HSE06-D3(BJ)//r2SCAN+rVV10 run on amorphous SiO2 with 4.1 OH per nm², reaction O-H* + SiHCl3 → O-SiCl3* + H2 (first ligand exchange), 1.45 nm² cell (remark: one patch of a glass that a learned potential made) finished: calculated energy gap of the unreacted thin slab including surface states = 7.32 eV, position of the slab's highest filled level on the vacuum scale prior to the reaction step = -9.09 eV, vacuum-referenced LUMO level of the slab prior to the reaction = -1.78 eV, calculated thin-slab band gap including surface states at the transition state = 5.94 eV, calculated energy gap of the reacted thin slab including surface states once any gaseous product has left = 7.33 eV, post-reaction HOMO level of the slab relative to E_vac (any gaseous by-product removed) = -9.08 eV
binary-encounter-Bethe (BEB) theory on Hartree-Fock orbitals with an ωB97M-V threshold run on gaseous GeCl3(NHtBu), name: (tert-butylamino)trichlorogermane (remark: not checked against measurements) finished: ⟨σ_ion v⟩ for Maxwellian electrons at kT_e = 2 eV = 3.3e-16 m³/s, ⟨σ_ion v⟩ for Maxwellian electrons at kT_e = 3 eV = 3.3e-15 m³/s, ⟨σ_ion v⟩ for Maxwellian electrons at kT_e = 5 eV = 2.6e-14 m³/s, ⟨σ_ion v⟩ for Maxwellian electrons at kT_e = 10 eV = 1.5e-13 m³/s
HSE06 on r2SCAN+rVV10 geometries run on wurtzite GaN alloyed with Gd at 16.7% of the cation sites, (0001) film, εxx = εyy = +3%, single SQS cell (Ga40Gd8N48), lowest unconstrained switching pathway found, 48 f.u. switched (remark: not checked against measurements) finished: ferroelectric switching barrier = 71.1 meV per formula unit
r2SCAN+rVV10 run on clean Sc2O3(111) slab with the bixbyite structure, reaction Sc(acac)3* + 3 H* (on O) → Sc vacancy holding 3 H + Sc(acac)3(g) at a top Sc atom (originally bonded to 5 O), surface area of 1.67 nm² per cell (remark: not checked against measurements; a state may be metastable; the last uptake includes an O atom's return to its site) finished: energy to desorb the etch product = 3.45 eV
r2SCAN+rVV10 run on OH-terminated amorphous HfO2 (6.7 OH nm⁻²), reaction ethanedithiol → C2H5S2* + H* (by S-H scission; ethanedithiol = 1,2-ethanedithiol), A = 1.19 nm² per cell (remark: one patch of a glass that a learned potential made) finished: dTS(H–O) of the bond formed in the reaction = 1.26 angstrom, dTS(S–Hf) of the bond formed in the reaction = 2.77 angstrom, dTS(S–H) of the bond cleaved in the reaction = 1.62 angstrom, lower bound on the saddle-point imaginary frequency = 601 1/cm
r2SCAN+rVV10 run on unsupported (101) nanosheet comprising 6 cationic layers of t-HfO2 (P42/nmc), indexed on a 3.6 × 3.6 × 5.2 Å cell, bare, doped with 1 Zr for Hf per 45 Å² cell, dopants in the outermost cation layer (remark: this method missed its lab check; the doped film is only metastable; the doped film is only metastable with the dopants in the middle) finished: segregation energy from the film's middle (negative if favorable) = -0.134 eV per Zr
optB88-vdW//rev-vdW-DF2 run on Br* on Al-terminated γ-TiAl(110) (remark: the same calculation in rev-vdW-DF2 missed its lab check on binding energies) finished: adsorption free energy in the harmonic approximation at 200 °C and 10 Pa = -2.16 eV, adsorption free energy in the harmonic approximation at 300 °C and 10 Pa = -1.96 eV, adsorption free energy in the harmonic approximation at 400 °C and 10 Pa = -1.76 eV
r²SCAN run on N1 Ta1 (P-6m2), WC structure, uniaxial tensile stress along [0001] superimposed on a constant 4 GPa hydrostatic pressure, stress and strain measured from the pressurized state (remark: past the first instability in r2SCAN) finished: minimum eigenvalue of the acoustic tensor at 17.5% tensile strain = 47.5 GPa, minimum eigenvalue of the acoustic tensor at 27.5% tensile strain = -43.4 GPa
r2SCAN+rVV10 run on one Cd atom on a free-standing h-BN sheet, one layer thick, with a 21.8° grain boundary built from 5-7 dislocation cores with B-B bonds, at the first-order saddle point of the penetration path finished: structural deformation energy of the sheet = 7.91 eV
GGA-PBEsol run on Ni3Si (Pm-3m) finished: unit-cell edge length a = 3.461 angstrom [observed: a = 3.5 Å (L1_2)]
rev-vdW-DF2 run on NH(ads) on Pt(111), in-plane cell area 1.29 nm² (remark: the surface itself rearranges; at best metastable in rev-vdW-DF2) finished: Φ(θ = 14.0 nm⁻²) = 2.45 eV, q_Bader per adsorbate (average, 14.0 nm⁻²) = -0.52 e
r2SCAN-D4//ωB97X-D3(BJ) run on gas-phase ion-pair formation e⁻ + BH2(vinyl) → BH(vinyl)⁺ + H⁻ + e⁻ (remark: not checked against measurements) finished: thermochemical threshold at 0 K = 10.62 eV